Computed values

| Formula | Symmetry | System | Theory | Result |
|---|---|---|---|---|
| barium nonahydridorhenate | Cmcm | - | r2SCAN meta-GGA | average Bader volume of Ba 26.2 Å^3; average Bader volume of Re 13.4 Å^3; average Bader volume of H 8.2 Å^3 |
| ZrCo4Rh | F-43m | - | r2SCAN meta-GGA | n(Zr 4d) per atom summed over filled states 3.2; barycentre of the filled part of the Zr 4d band referenced to the Fermi energy -2.79 eV; n(Co 3d) per atom summed over filled states 7.7; barycentre of the filled part of the Co 3d band referenced to the Fermi energy -2.97 eV; n(Rh 4d) per atom summed over filled states 8.3; barycentre of the filled part of the Rh 4d band referenced to the Fermi energy -2.73 eV |
| Br$_8$InPu$_2$Rb | P2/m | - | r2SCAN+rVV10 | minimum Pu–Br interatomic distance 2.81 Å; minimum In–Br interatomic distance 3.21 Å; minimum Rb–Br interatomic distance 3.32 Å |
| GeNbO$_6$Sc | P4$_2$nm | - | r2SCAN meta-GGA | ∂E$_g$/∂p 1.1 meV/GPa; calculated V(dE_g/dV) -0.24 eV; calculated a$_V$ (lowest direct gap) -0.24 eV; bulk modulus B 214 GPa |
| Ga$_2$Mg$_6$N | Fm$\bar{3}$m | - | r2SCAN meta-GGA | interband contribution to ε$_2$ at 0.5 eV 122; interband contribution to ε$_2$ at 0.75 eV 50; interband contribution to ε$_2$ at 1 eV 21; interband contribution to ε$_2$ at 1.25 eV 9.7; interband contribution to ε$_2$ at 1.5 eV 8.3; interband contribution to ε$_2$ at 2 eV 13 |
| AlGaTh | P$\bar{6}$m2 | - | r2SCAN meta-GGA | n(Ga 4p) per atom summed over filled states 2.3; barycentre of the filled part of the Ga 4p band referenced to the Fermi energy -2.83 eV; n(Al 3p) per atom summed over filled states 2.0; barycentre of the filled part of the Al 3p band referenced to the Fermi energy -3.03 eV |
| NaPu3S4 | Cmmm | - | r2SCAN meta-GGA | minimum Pu–S interatomic distance 2.83 Å; minimum Na–S interatomic distance 2.85 Å |
| C$_5$Rh$_3$Sr$_4$ | C2/m | - | r2SCAN meta-GGA | shear modulus G 28.0 GPa; modulus of elasticity in tension 74.9 GPa; Poisson ratio 0.34; density ρ 5.23 g/cm³; bulk modulus B 75.8 GPa; universal anisotropic index 3.3 |
| Nb2PdSe2S4 | C2/m | - | HSE06 hybrid DFT | calculated electronic band gap 0.1 eV |
| Ag$_2$GaPdY$_4$ | R$\bar{3}$m | - | r2SCAN meta-GGA | resistivity–mean free path product along the worst axis 15.6 ×10⁻¹⁶ Ω m² |
| PdSr$_3$ | Cmcm | - | r2SCAN+rVV10 | bare conduction-electron plasma energy E$_p$ 2.08 eV; minimum Drude plasma frequency over polarization directions 1.65 eV; lowest volume plasmon energy E$_p$ 5.80 eV; plasmonic FOM (−Re ε/Im ε) at 633 nm 0.98; solar absorptance of an opaque sample 39 %; luminous transmittance of a 10 nm thick film 52 % |
| CdK$_6$Te$_4$ | P6$_3$mc | - | r2SCAN with spin–orbit coupling | valence-band spin splitting Δ$_v$ 8 meV; valence-band spin-splitting constant 0.14 eV Å; spin splitting of the conduction band 0.00 meV |
| Ca2CuAg | P4/mmm | - | r2SCAN meta-GGA | mean atomic volume 24 Å3/atom |
| Y6ScPd3 | Cmc21 | - | r2SCAN meta-GGA | average net Bader charge per Y atom 1.27 e; average net Bader charge per Sc atom 0.46 e; average net Bader charge per Pd atom -2.70 e |
| CoCr$_3$P$_4$ | Pm | - | r2SCAN meta-GGA | bulk elastic modulus 97 GPa |
| C$_9$H$_{11}$ClFNPd | P$\bar{1}$ | - | r2SCAN+rVV10 | E(VB) − E(VB−1) 0.01 eV |
| AgNbZr | P4/nmm | - | r2SCAN meta-GGA | DOS at the Fermi level 0.83 per eV per atom |
| spinel MnSe$_4$Yb$_2$ | - | - | r2SCAN+rVV10 | DOS at E$_F$ with SOC 0.74 per eV per atom |
| InLi$_8$O$_6$ | R$\bar{3}$ | - | r2SCAN meta-GGA | minimum Li–O interatomic distance 1.87 Å; minimum In–O interatomic distance 2.17 Å |
| CaRuB | P-6m2 | - | r2SCAN meta-GGA | minimum Ru–B interatomic distance 2.06 Å; minimum Ca–B interatomic distance 3.03 Å |
| MnPd15Sb4 | P4/mmm | 121Sb Mössbauer spectrum | r2SCAN meta-GGA | mean isomer shift δ with respect to InSb 0.51 mm/s |
| AlRuSc$_6$ | I4/mmm | - | r2SCAN meta-GGA | EFG V$_{zz}$ (Ru) 1.69 ×10²¹ V/m²; asymmetry parameter η of the Ru EFG tensor 0.20; Ru quadrupolar coupling constant C$_Q$ (absolute value) 18.8 MHz; highest ν$_{NQR}$(Ru) 5.60 MHz; EFG V$_{zz}$ (Al) -0.92 ×10²¹ V/m²; asymmetry parameter η of the Al EFG tensor 0.06 |
| C$_{16}$H$_8$F$_4$I$_2$N$_2$S | C2/c | - | r2SCAN+rVV10 | mean atomic volume 13 Å3/atom |
| C2H2F3NO | P212121 | - | r2SCAN+rVV10 shifted to the HSE06 gap | n$_a$(589 nm) 1.57; n$_b$(589 nm) 1.47; refractive index along the c axis at 589 nm 1.42 |
| Np$_3$Rb$_4$S$_8$Y | R$\bar{3}$m | - | r2SCAN+rVV10 | magnitude of m$_s$(Np) with SOC 3.52 μ_B; total spin mag. moment incl. SO coupling 11.63 μB per formula unit |
| Ba3Ag2Ge4 | C2/m | - | r2SCAN meta-GGA | plasma energy 2.39 eV; Fermi-surface rms average of v$_F$ 3.45 ×10⁵ m/s; bulk resistivity × electron mean free path 35.9 ×10⁻¹⁶ Ω m²; lowest Drude plasma frequency 1.17 eV; maximum plasma frequency 3.17 eV; ρ × λ (best axis) 22.8 ×10⁻¹⁶ Ω m² |
| C28H30N4O4 | P-1 | - | r2SCAN+rVV10 | E(VB) − E(VB−1) 0.25 eV |
| Mg$_2$N$_4$PSc | Pmn2$_1$ | - | r2SCAN shifted to the HSE06 gap | n$_a$(589 nm) 2.17; n$_b$(589 nm) 2.15; refractive index along the c axis at 589 nm 2.18 |
| BaN$_2$Ta | Cmce | - | r2SCAN with spin–orbit coupling | valence-band spin splitting Δ$_v$ 0.00 meV; valence-band spin-splitting constant 0.00 eV Å; spin splitting of the conduction band 0.00 meV; conduction-band spin-splitting coefficient α 0.00 eV Å |
| Cs$_3$LaSe$_6$Y$_2$ | C2/m | - | r2SCAN+rVV10 | n(Cs 5p) per atom summed over filled states 6.0; cesium 5p band centre (filled states only, valence band top at zero) -8.12 eV; n(La 5d) per atom summed over filled states 1.7; n(La 4f) per atom summed over filled states 0.2; lanthanum 4f band centre (filled states only, valence band top at zero) -0.75 eV; n(Y 4d) per atom summed over filled states 1.7 |
| Na$_2$PtS$_2$ | Cmc2$_1$ | - | r2SCAN meta-GGA | electron effective mass m* 0.67 m_0 |
| Rb3Mn4F12 | Im-3m | - | HSE06 hybrid DFT | calculated electronic band gap 0.0 eV |